Computed values

At the PET-OMat-S (machine-learned potential) level, orthorhombic V2RhPt3 (Pmm2, #25) shows an E_f of -0.5 eV/atom. At the r²SCAN level, monoclinic Ir2In5 (C2/c, #15) shows an E_f of -0.3 eV/atom. According to HSE, tetragonal V2Mo (I4/mmm, #139) (remark: doubtful: it includes the strain energy of another functional's geometry) has an E_f of -0.1 eV/atom. According to HSE, monoclinic Zr8CN2 (C2/m, #12) (remark: doubtful: it includes the strain energy of another functional's geometry) has an E_f of -0.9 eV/atom. According to MACE-MPA-0 (machine-learned potential), orthorhombic La2TiMn3B4 (C222, #21) has an E_f of -0.3 eV/atom. According to PET-OMat-S (machine-learned potential), hexagonal Fe6SiSnGe (P-6, #174) has an E_f of -0.1 eV/atom. According to SevenNet-0 (machine-learned potential), BaSr2LaRuZnO8 (Amm2) has an E_f of -2.3 eV/atom. At the LDA level, tetragonal Rh4PtGa5 (P4/mmm, #123) (remark: doubtful: it includes the strain energy of another functional's geometry) shows an E_f of -0.6 eV/atom. According to SevenNet-0 (machine-learned potential), monoclinic Hf3Zr3Ir4Cu2 (C2/m, #12) (remark: doubtful: it relaxed to a cell whose proportions differ from the given one's by over 8%) has an E_f of -0.6 eV/atom. According to HSE, orthorhombic TaW2Mo (Immm, #71) (remark: doubtful: it includes the strain energy of another functional's geometry) has an E_f of -0.1 eV/atom. At the GGA-PBEsol level, rhombohedral Zn4RuO6 (R-3c, #167) shows an E_f of -1.1 eV/atom. According to PET-OMAD-S (machine-learned potential), monoclinic LaAgCu (C2/m, #12) has an E_f of -0.2 eV/atom. According to optB88-vdW, orthorhombic Y6BiSb2O6 (Fmmm, #69) (remark: doubtful: it includes the strain energy of another functional's geometry) has an E_f of -3.0 eV/atom. At the LDA level, rhombohedral Ga2AlB5N8 (R3m, #160) shows an E_f of -1.2 eV/atom. According to LDA, monoclinic Hg2As3Br (C2/c, #15) (remark: doubtful: it includes the strain energy of another functional's geometry) has an E_f of -0.2 eV/atom. At the r²SCAN level, monoclinic Sr2TaN3 (C2/c, #15) shows an E_f of -1.4 eV/atom. In the lab, Bi2Te3 (R-3m) shows a formation enthalpy of -77.4 kJ/mol, or -0.16 eV/atom (298 K). At the rVV10 level, orthorhombic Bi2Te3 (Pnma, #62) shows an E_f of -0.2 eV/atom. According to PET-OMat-S (machine-learned potential), tetragonal NaBeP (P4/nmm, #129) has an E_f of -0.5 eV/atom. According to SG4, AgSn2As3 (Cc) (remark: doubtful: it includes the strain energy of another functional's geometry) has an E_f of 0.0 eV/atom. According to mBEEF, tetragonal Ti4NbVSi4 (P4/m, #83) has an E_f of -0.7 eV/atom. At the MS0 level, tetragonal BaMg2AgZn (I4mm, #107) (remark: doubtful: it includes the strain energy of another functional's geometry) shows an E_f of -0.2 eV/atom. According to r²SCAN+D4+SOC, monoclinic Au4Ag2Li3 (C2/m, #12) (remark: doubtful: it includes the strain energy of another functional's geometry) has an E_f of -0.3 eV/atom. At the vdW-DF3-opt1 level, BaBePH (P3m1) (remark: doubtful: it includes the strain energy of another functional's geometry) shows an E_f of -0.8 eV/atom. According to vdW-DF3-opt1, tetragonal PbSn2SSe2 (I4/mmm, #139) (remark: doubtful: it includes the strain energy of another functional's geometry) has an E_f of -0.5 eV/atom.